DFT results

[PBEsol] cubic lithium iodide, -3% equibiaxial strain in (001): static dielectric constant = 15; vs experiment: unstrained LiI (Fm-3m): static permittivity 16.85
[PBE] Ba2 O9 Pb3 Sr1 (Cmmm, orthorhombic) (remark: doubtful): DOS within ~0.4 eV of E_F = 0.086 states/eV per atom
[rVV10] WZrSe2Te2 (P3m1): enthalpy of formation = -0.5 eV per atom
[r²SCAN] CsCl-type rubidium iodide: ρ = 4.048 g/cm^3, average nearest-neighbour interatomic distance = 3.839 Å, lattice parameter a = 4.433 Å, average Rb-site bond length (8 nearest neighbors) = 3.839 Å; vs experiment: RbI (cubic, Fm-3m): density 3.55 g/cm³ (298 K)
[PBEsol] As1 Ga1 In1 P1 (P3m1, trigonal), at 1 GPa: ΔV/V_0 = -1.467 %
[PBE] As4 In6 P1 Sb1 (R3, rhombohedral), ε_[1-100] = -1%, uniaxial: strain energy per atom = 0.613 meV per atom, uniaxial stress (tension positive) = -0.632 GPa
[PBE+D3(BJ)] Mo1 Re1 S3 Se1 (P3m1, trigonal): ρ = 7.118 g/cm^3, average nearest-neighbour interatomic distance = 2.417 Å, lattice parameter a = 3.204 Å, unit-cell edge length c = 12.00 Å, average Re-site bond length (6 nearest neighbors) = 2.391 Å
[MACE-MPA-0+D3(BJ) (machine-learned potential)] GeSi3O8 (P321), +2% biaxial strain in the (0001) plane: V/N = 17 A^3/atom
[PBE] Bi3 Ni2 (P-3m1, trigonal): ρ = 10.65 g/cm^3, average nearest-neighbour interatomic distance = 2.737 Å, lattice parameter a = 4.414 Å, unit-cell edge length c = 6.879 Å, average distance from the Bi site to the atoms in its nearest-neighbour shell = 3.163 Å
[GW (G₀W₀@PBE)] Al3 As2 P1 (P3m1, trigonal), -1.2% equibiaxial strain in (0001): calculated smallest valence-to-conduction band gap at the same k-point = 2.948 eV
[PBEsol] Al1 Ga2 O6 Sc1 (R3, rhombohedral), ε_biax = -3% in the (0001) plane, all other strains zero: strain energy per atom = 33.87 meV per atom, mean in-plane stress (negative in compression) = -19.01 GPa
[MACE-MPA-0 (machine-learned potential)] K1 O2 Sc1 (R-3m, rhombohedral), ε_biax = +1.6% in the (0001) plane, all other strains zero: min. optical phonon freq. at Γ (imag. as negative) = 108.7 cm-1
[PET-OMat-S (machine-learned potential)] Al4P3As (Cm): V/N = 22 A^3/atom
[LDA] I1 P1 W1, freestanding sheet, biaxially strained in plane by -1.5% (remark: doubtful): DOS within ~0.2 eV of E_F = 0.630 states/eV per atom
[PBEsol] Hf1 O8 Ti2 W1 (C222, orthorhombic), ε_biax = +3% in the (001) plane, all other strains zero: calculated E_gap = 0.0 eV
[r²SCAN] Se2 Sn1 Te2 Ti1, freestanding sheet: DOS within ~0.2 eV of E_F = 0.186 states/eV per atom
[PBE] tantalum trialuminide (I4/mmm, tetragonal), fixed NiAl3 cell: ρ × λ parallel to the c axis = 52.20 10⁻¹⁶ Ω m², average Fermi velocity = 3.313 10⁵ m/s
[PBEsol] MgBiVO5 (P21/c), +1.6% biaxial strain in the (001) plane: V/N = 14 A^3/atom
[PET-OMat-S+D3(BJ) (machine-learned potential)] Mg1 O2 Zn1 (R-3m, rhombohedral): V/N = 10 A^3/atom
[PBEsol] Hf1 Se5 W1 (Pmn2_1, orthorhombic), at 2.5 GPa: V/N = 29 A^3/atom
[mBJ] Ca2 O6 Sn1 Zr1 (I4/m, tetragonal): CBM effective mass = 0.60 m_0
[MACE-MPA-0 (machine-learned potential)] Mg3ZnO4 (Imm2), -2% uniaxial strain along [100]: V/N = 11 A^3/atom
[GFN1-xTB (tight binding)] S1 Se7 W4 (Cm, monoclinic), sheared by +0.75% between the [001] and [010] axes (remark: doubtful): CBM effective mass = 0.63 m_0
[revPBE+D3(BJ)] Cd1 Se1 Te1 Zn1 (R3m, rhombohedral), +1.6% equibiaxial strain in (0001): min. optical phonon freq. at Γ (imag. as negative) = 34.42 cm-1